First-principles data

* SiCl4* dissociation to SiCl3* + Cl* on the (112) face of Si-terminated tetragonal WSi2 carrying 9.6 CO per nm², 1.24 nm² cell: rev-vdW-DF2 (remark: the layer has a lower arrangement that the search missed; the barrier may be too high, as the path starts above the reactants' lowest state; the surface itself rearranges; counts from the reactant's rearranged layer; the top may be too high, as its layer is in a higher form than the reactant's; the search may have missed a lower arrangement of the layer; may include a further rebuilding of the surface; the layer is metastable; the barrier may be too low, as DFT didn't follow the whole path) length of the breaking Cl-Si bond in the transition state 2.84 Å, absolute value of the transition-state imaginary frequency, frozen slab 49 cm⁻¹, net adsorbate charge at the transition state from Bader analysis -0.40 e, ZPE correction to the forward barrier -0.04 eV
* amorphous In-Zn oxide (In:Zn = 5:1), O atom (bonded to 3 In; 2.70 Å from the defect) at interstitial H (charge +1; as a hydroxyl; nearest metals In at 2.6 Å, In at 2.7 Å, In at 2.7 Å, In at 2.8 Å and In at 2.8 Å): r2SCAN meta-GGA (remark: such values missed their lab check; a learned potential made the glass) ¹⁷O quadrupole coupling constant (C_Q) 4.80 MHz, quadrupolar asymmetry 0.26
* NF3 adsorbed on bare wurtzite ZnO(10-10), coverage 0.75 per nm², intact: HSE06-D3//r2SCAN+rVV10 (remark: not checked against measurements; at best metastable, as a reacted form is lower in r2SCAN+rVV10) energy of adsorption, negative when adsorption is favorable -0.30 eV
* interstitial H near the interface of HfSiO4 on Si(001), 0.1 Å into the amorphous HfSiO4 from interface 2, the lower (001) face of Si against HfSiO4, bonded to 2 Si at charge +1, bonded to 1 Si at charge -1: HSE06 hybrid DFT (remark: one site in one model; a metastable level; this method missed its lab check) vertical charge transition level above the Si VBM (charge 0 → -1) 1.13 eV, relaxation energy after the vertical transition from charge 0 to -1 0.44 eV, vertical charge transition level above the Si VBM (charge -1 → 0) 0.20 eV, relaxation energy after the vertical transition from charge -1 to 0 0.49 eV, mass-weighted distortion ΔQ (0/-1) 3.8 amu^½ Å
* Si-I, (Se_Si + Te_Si) complex, charge +1, spin 1/2, about C3v symmetry, nucleus: Si with 4 Si at 2.34 to 2.36 Å, 5.79 Å from the atom with the most spin, mean of 3 alike: HSE06 hybrid DFT (remark: probably depends on the cell's size; sensitive to the k-mesh; the isotropic part lacks core polarization) ²⁹Si HFC A_xx (principal value of smallest magnitude) -15.0 MHz, intermediate-magnitude principal value of the ²⁹Si hyperfine tensor -15.1 MHz, ²⁹Si HF tensor principal value A_ii (largest in magnitude) -16.2 MHz
* non-crystalline Ga-Zn oxide of metal composition Ga:Zn = 5:1, O atom (neighbours Ga at 1.85 Å (which has 4 O), Ga at 1.88 Å (4 O), Ga at 1.93 Å (4 O); 2.43 Å from the defect) at an O vacancy (charge +2; the missing O was bonded to 3 Ga; nearest metals Ga at 2.0 Å, Ga at 2.1 Å, Ga at 2.7 Å, Ga at 2.7 Å and Zn at 3.2 Å): LAK with a full core hole on r2SCAN geometries (remark: such values missed their lab check; a learned potential made the glass) O K-edge onset energy relative to that of the same atom in the defect-free cell 0.10 eV, E_centroid(with defect) − E_centroid(without defect) for the same atom's O K-edge absorption -0.12 eV
* the reaction SiHOC(CH3)(CHC(CH3)(O))* → acac* + SiH* on Sc/Si-terminated ScSi(010) (axes c < a < b), acac: acetylacetonate: rev-vdW-DF2 (remark: not checked against measurements) surface reaction energy ΔE, each adsorbate in its own cell -0.63 eV
* amorphous SiO2 surface bearing 4.1 OH groups per nm², reaction O-Si(OMe)3* + H2O → O-Si(OH)(OMe)2* + MeOH (co-reactant's ligand exchange; following O-H* + Si(OMe)4 → O-Si(OMe)3* + MeOH; the grafted Si is bonded to one O of the surface), 1.45 nm² cell: r2SCAN+rVV10 (remark: not checked against measurements; one patch of a glass that a learned potential made) adsorption energy before reaction, E(adsorbed) − E(separated) -0.51 eV, reaction energy with both reactants and products at infinite separation 0.23 eV, energy of the separated products relative to the separated reactants, at the best site found -0.02 eV, reaction energy from separated reactants to adsorbed products, before desorption -0.14 eV, desorption energy E_des (gaseous product) 0.37 eV
* Al7BN8 (space group Cm), Au_Al, an ordered alloy, on the 4b site with 4 N neighbours at a mean 1.90 Å: G0W0 from r2SCAN + r2SCAN relaxation energies (remark: spin-orbit coupling matters here, and is left out; less sure for a partly filled d or f shell; the host's gap may be too narrow; not converged with the cell's size; not checked against measurements) (+2/+1) defect level above the top of the valence band 0.56 eV, (+1/0) defect level above the top of the valence band 1.79 eV
* Ga2O3 in the amorphous phase, O atom (bonded to 3 Ga; 3.64 Å from the defect) at interstitial H (charge -1; as H on metal; nearest metals Ga at 1.5 Å, Ga at 2.4 Å, Ga at 3.1 Å, Ga at 3.2 Å and Ga at 3.3 Å): LAK on r2SCAN geometries (remark: such values missed their lab check; a learned potential made the glass; usually not the lowest form at this charge; the sign means little, as η is near 1) ¹⁷O quadrupole coupling constant (C_Q) -4.53 MHz
* amorphous In-Ga-Zn oxide (In:Ga:Zn = 5:1:3), H atom (neighbours In at 1.95 Å (which has 5 O), In at 2.05 Å (5 O), In at 2.19 Å (5 O); nearest O at 2.69 and 2.87 Å) at an O vacancy holding one H (charge +1; as H on metal; the missing O was bonded to 4 In; nearest metals In at 2.0 Å, In at 2.0 Å, In at 2.3 Å, In at 3.6 Å and In at 3.6 Å): HSE06 on r2SCAN geometries (remark: such values missed their lab check, which had only other elements; a learned potential made the glass; the sign means little, as η is near 1) quadrupolar coupling C_Q(²H) -0.034 MHz, quadrupolar asymmetry 0.96
* amorphous InGaZnO4 quenched at 3 K/ps, O atom (bonded to 2 In and 1 Ga; to 2 In, 1 Ga and 1 Zn without the defect; 2.74 Å from the defect) at an O vacancy with one H 2.3 Å away (charge -1; as H on metal; the missing O was bonded to 2 In and 1 Ga; the metals nearest to the vacant site are Ga at 1.4 Å, In at 1.8 Å, In at 2.2 Å, Ga at 3.3 Å and Zn at 3.5 Å): HSE06 on r2SCAN geometries (remark: such values missed their lab check; a learned potential made the glass; metals trap two of the electrons, and in HSE06 such forms are almost never as stable as charge +1) ¹⁷O quadrupole coupling constant (C_Q) 4.14 MHz
* H interstitial near the Si(111) interface with Si3N4, 3.1 Å into the amorphous Si3N4 from interface 2, bonded to 2 Si at charge +1, bonded to 1 Si at charge -1, Fermi level at the VBM of Si, against H2 molecules: HSE06 hybrid DFT (remark: one site in one model; the H stays a proton, with its electrons on the stack's own atoms; not converged with the cell's size; not checked against measurements) defect formation energy in charge state 0 -0.70 eV
* baddeleyite-type HfO2, (S_O + V_O) complex, on the O site with 3 Hf neighbours at a mean 2.08 Å and the O site with 3 Hf neighbours at a mean 2.08 Å, net spin 1 μB at charge +1 and 0 μB at charge 0, in a metastable form at charge 0: HISS (remark: the host also self-traps holes; such values missed their lab check) vertical emission energy for radiative capture of a hole by the defect in charge state 0 4.12 eV, vertical optical ionization energy, hole to the valence band, initial charge state +1 6.06 eV
* gaseous NiCl2(NHMe2), name: dichloro(dimethylamine)nickel: G0W0@ωB97X-D3(BJ)//ωB97X-D3(BJ) (remark: not checked against measurements) IE of occupied level 19, numbered from the top with degenerate levels merged 14.2 eV, IE of occupied level 20, numbered from the top with degenerate levels merged 14.3 eV, IE of occupied level 21, numbered from the top with degenerate levels merged 14.5 eV, IE of occupied level 22, numbered from the top with degenerate levels merged 14.5 eV, IE of occupied level 23, numbered from the top with degenerate levels merged 14.5 eV, IE of occupied level 24, numbered from the top with degenerate levels merged 14.6 eV
* SiH2Cl2 on an otherwise clean Ni(100) surface, coverage 1.04 per nm², reacted: split into SiH (on Ni), H (on Ni) and 2 × Cl (on Ni), 1 Si-H and 2 Si-Cl bonds opened: r2SCAN+rVV10 (remark: this method missed its lab check; other products may be lower) reactive adsorption energy from the gas (negative if exothermic) -4.68 eV
* metathesis reaction WOF4 + In(CH3)3 → WO(CH3)F3 + In(CH3)2F in the gas phase: transition-state theory with Eckart tunneling on ωB97M-V//ωB97X-D3(BJ) (remark: not checked against measurements) decadic logarithm of the fraction of reactive collisions in the infinite-pressure limit at 100 °C -7.3, decadic logarithm of the fraction of reactive collisions in the infinite-pressure limit at 200 °C -6.9, decadic logarithm of the fraction of reactive collisions in the infinite-pressure limit at 300 °C -6.7, decadic logarithm of the fraction of reactive collisions in the infinite-pressure limit at 400 °C -6.5
* Si(CH3)3(OC(CH3)(CHC(CH3)(O))) adsorbed on Pt(111): rev-vdW-DF2 (remark: this method missed its lab check on binding energies) free energy of adsorption with harmonic vibrational contributions at 200 °C and 10 Pa -0.24 eV, free energy of adsorption with harmonic vibrational contributions at 300 °C and 10 Pa 0.09 eV, free energy of adsorption with harmonic vibrational contributions at 400 °C and 10 Pa 0.41 eV
* isolated Pb adatom on Rh(110): transition-state theory on PBEsol (remark: the same calculation in r2SCAN+rVV10 missed its lab check on barriers; the prefactor is assumed, and may be tenfold off) rate constant k_ex(25 °C) per path for exchange with a surface atom 2.3e-06 s⁻¹, rate constant k_ex(100 °C) per path for exchange with a surface atom 0.0083 s⁻¹, rate constant k_ex(250 °C) per path for exchange with a surface atom 93 s⁻¹, rate constant k_ex(400 °C) per path for exchange with a surface atom 16000 s⁻¹
* single oxygen vacancy with an added NH unit near the amorphous La2O3/amorphous SiO2 heterointerface, 0.5 Å into the amorphous La2O3 from interface 1: HISS (remark: one site in one model; not checked against measurements) passivation reaction energy (exothermic negative), chemical potentials from N2 and H2 molecules, Fermi level at midgap of amorphous La2O3 -2.83 eV, passivation reaction energy ΔE (reactant NH3, product H2, negative if exothermic), E_F at amorphous La2O3 midgap -1.60 eV
* HfZrO4 (space group P-1), Re on Zr's site, an ordered alloy: G0W0 from r2SCAN + r2SCAN relaxation energies (remark: spin-orbit coupling matters here, and is left out; less sure for a partly filled d or f shell; a charge may not be stable; the host's gap may be too narrow; not converged with the cell's size; not checked against measurements) (-2/-3) defect level above the top of the valence band 4.85 eV
* diamond (C), (Si_C + H_i) complex, net spin 1 μB at charge 0 and 0 μB at charge -1, in a metastable form at charge -1: HISS (remark: the pair isn't bound at some charges; this method missed its lab check) (0/-1) defect level above the top of the valence band 4.29 eV, (0/-1) defect level below the bottom of the conduction band 1.73 eV
* anatase TiO2 (space group I41/amd), interstitial Ni, in the lowest form on its migration path: r2SCAN meta-GGA (remark: a rival form or path lies close; the supercell may bias an open shell's anisotropy; not checked against measurements) lowest principal value of the elastic dipole tensor for q = +2, E_F = E_VBM (positive = expansive) 5.9 eV, elastic dipole tensor, middle principal component, q = +2, E_F at VBM, positive if the defect expands the lattice 11.2 eV, maximum eigenvalue of the elastic dipole tensor P_ij for q = +2 and E_F = E_VBM (positive = expansive) 13.3 eV
* encounter complex in the gas-phase protolytic reaction of Ga(C2H5)3 with PH3 yielding Ga(C2H5)2(PH2) and C2H6, singlet: ωB97X-D3(BJ) molar entropy at 298 K and 1 bar referenced to the isolated reactants -145.8 J/(mol K), Hirshfeld charge of the first reactant fragment -0.23 e
* TiSi2 (space group Fddd), freestanding 1.24-nm-thick (010)-oriented thin film, with a the shortest axis and c the longest, 18 atomic layers, both faces Si-terminated and cut 0.72 Å above the next Ti layer, with 4.9 H atoms/nm² adsorbed in an ordered layer on the top face: r2SCAN meta-GGA (remark: this method missed its lab check on elements' work functions) average work function of the top and bottom surfaces 4.48 eV
* N vacancy with added O near the Al2O3/GaN(0001) interface, 6.2 Å into the GaN from interface 2, the N face, (000-1), of GaN against Al2O3: HISS (remark: one site in one model; not checked against measurements) energy required to remove the O atom to a free neutral atom at fixed defect charge +1 8.16 eV, energy cost of removing the bound O as a free atom with the Fermi energy at the valence band edge E_v of GaN 6.59 eV, oxygen binding energy referenced to the isolated atom (Fermi energy at the center of the GaN bandgap, positive if favorable) 8.16 eV, energy gain on capture of a neutral O atom from vacuum (Fermi level at the GaN conduction-band minimum, positive if exothermic) 7.18 eV
* non-crystalline In-Zn oxide of metal composition In:Zn = 1:2, hydroxyl's O at interstitial H (charge -1; with two electrons trapped on metals): r2SCAN meta-GGA (remark: such values missed their lab check; a learned potential made the glass; most sites may ionize in a larger cell; most sites include a lasting rearrangement of the glass; most sites are probably less stable than at charge +1) mean abs(C_Q) of ¹⁷O bonded to 1 In and 2 Zn (8 sites) 5.51 MHz, ¹⁷O NQCC magnitude abs(C_Q), averaged over the 3 sites where it is bonded to 2 Zn 5.51 MHz, ¹⁷O NQCC magnitude abs(C_Q), averaged over the 7 sites where it is bonded to 3 Zn 5.82 MHz
* otherwise clean (110) surface of GaAs subjected to −3.0% strain in the surface plane, reaction CH3* + H* → CH4(g) (recombinative desorption) at two bonded surface atoms (Ga-CH3 and As-H), 1.27 nm² cell: ωB97M-V//r2SCAN+rVV10 (remark: not checked against measurements) ΔE to the non-interacting products (reaction energy) -0.17 eV, reaction energy with products still adsorbed -0.38 eV, desorption energy E_des (gaseous product) 0.21 eV
* hydroxylated α-Al2O3(0001), with 15.3 bridging OH per nm², Cl atom (in CH3AlClO3; bonded to Al; accepting an H bond from O) of the adsorbed product of the step O-AlMeCl* + O3 → O-AlCl(OOOMe)* (earlier: AlMe2Cl monomer binds at O-H and loses Me as CH4), coverage 0.73 per nm²: r2SCAN ΔSCF on r2SCAN+rVV10 geometries (remark: not checked against measurements; the product may have lower forms) Cl 2p3/2 chemical shift referenced to Cl bonded to Al in gas-phase DMAC (dimethylaluminum chloride) -2.92 eV, initial-state part of the Cl 2p3/2 shift (relative to Cl bonded to Al in gaseous AlMe2Cl) -1.85 eV, final-state (screening) part of the Cl 2p3/2 shift (relative to Cl bonded to Al in gaseous AlMe2Cl) -1.07 eV
* amorphous organosilicate dielectric (SiCOH) averaging 0.33 methyl groups per silicon atom (simulated as Si30C10O55H30), reaction Si-CH3 + H2S → Si-SH + CH4 of one molecule with one Si-CH3 bond, mean over 3 typical bonds: r2SCAN on r2SCAN+rVV10 geometries (remark: the same calculation in r2SCAN+rVV10 missed its lab check on reaction energies; the glass is a bond-switching model) final-state energy relative to the free reactant molecule and pristine glass (by-product in the gas phase, negative if exoergic) -0.58 eV
* amorphous SiO_x (x = 1.75) in a supercell of composition Si40O70, reaction Si-O + H2 → Si-H + H-O of one molecule with one Si-O bond, at one 1.65 Å bond picked for a low transition state, with the attacked Si bonded to 3 O and 1 Si, and the leaving O to 2 Si at an angle of 135° to the bond, at the transition state: r2SCAN+rVV10 (remark: the glass is a bond-switching model) attacked-Si Bader charge 2.48 e, leaving O Bader charge -1.54 e, net Bader charge on the reacting molecule's attacking H -0.58 e, Bader charge on the transferred H atom 0.55 e
* second intermediate formed when HF2⁻ with NH4⁺ cleaves the Ge–Si bond of the SiGe cluster model GeH(OH)2–SiH3 in water, 3 further explicit waters, etchant at 1 mol/L, its parts already together, associative path; at this point: with the bond broken and a new group on the center: ωB97M-V/SMD//B3LYP-D4 IAO net charge q(Ge) of the central atom 1.54 e, IAO partial charge of the leaving silicon atom -0.24 e, new-bond Ge–F Wiberg index 0.56